Simulation summary

1. Al₂GaB₃N₆ [Cm, No. 8], neutral Al vacancy (4-fold site), 36-atom cell: PBE+D3(BJ) average nearest-neighbor outward relaxation at the defect site 0.158 Å, largest host-atom relaxation distance 0.218 Å
2. sinoite (disilicon dinitride oxide), neutral O vacancy, 30-atom cell: PBE average nearest-neighbor outward relaxation at the defect site -0.241 Å, largest host-atom relaxation distance 0.253 Å
3. GeSiO4 [P21/c], neutral Si-on-Ge antisite, 36-atom cell: PBEsol average nearest-neighbor outward relaxation at the defect site -0.071 Å, largest host-atom relaxation distance 0.084 Å
4. rock salt hafnium monocarbide, neutral C vacancy, 32-atom cell: r2SCAN average nearest-neighbor outward relaxation at the defect site 0.081 Å, largest host-atom relaxation distance 0.081 Å
5. Al₄GaInP₄As₂ [C2, No. 5], neutral antisite Al on the Ga sublattice, 48-atom cell: PBEsol average nearest-neighbor outward relaxation at the defect site 0.002 Å, largest host-atom relaxation distance 0.007 Å
6. La3YO6 [Cm], neutral Y-on-La antisite (site 2 of 3), 30-atom cell: LDA average nearest-neighbor outward relaxation at the defect site -0.087 Å, largest host-atom relaxation distance 0.130 Å
7. Hf2Zr2CN3 [R-3m], neutral C vacancy, 32-atom cell: r2SCAN average nearest-neighbor outward relaxation at the defect site 0.064 Å, largest host-atom relaxation distance 0.064 Å
8. MgCd2ZnO4 [P3m1], neutral Cd-on-Mg antisite, 32-atom cell: PBEsol average nearest-neighbor outward relaxation at the defect site 0.158 Å, largest host-atom relaxation distance 0.175 Å